Simulation summary

I loss from Ta(NH)I* to give Ta(NH)* and I* on the N-terminated (101̄1) facet of epsilon-TaN was studied in rev-vdW-DF2, where its r(Ta···I) of the scissile bond in the transition structure equals 3.48 Å, its absolute value of the transition-state imaginary frequency, frozen slab equals 46 cm-1, its q_Bader(ads) at the TS equals -0.68 e and its ZPVE correction to the forward barrier height equals -0.02 eV.